{"formula": "amorphous HfO2 with 6.7 OH per nm², then modified (OH replaced by Cl: 5.0 per nm²)", "case": "recoil ejection of HfCl from the surface, kick along the outward normal to the group HfCl as a whole, which has 3 Hf-O and 2 Hf-Cl bonds to the surface and whose Hf lies 2.36 Å below the highest atom, 1.19 nm² cell at 0 K, one trajectory after a recoil of 13.25 eV, the departing fragment being the kicked atoms with any ligands that hung on them, less any that have broken away", "xc": "r2SCAN molecular dynamics", "remark": "may be off, as the trajectory didn't conserve energy well; a learned potential made the glass", "decelerating force on the departing fragment at 14.8 fs [eV/Å]": 5.36, "decelerating force on the departing fragment at 32.8 fs [eV/Å]": 7.22, "decelerating force on the departing fragment at 52.3 fs [eV/Å]": 5.33, "decelerating force on the departing fragment at 79.23 fs [eV/Å]": 4.44, "decelerating force on the departing fragment at 115.23 fs [eV/Å]": 0.10, "decelerating force on the departing fragment at 154.23 fs [eV/Å]": 1.67}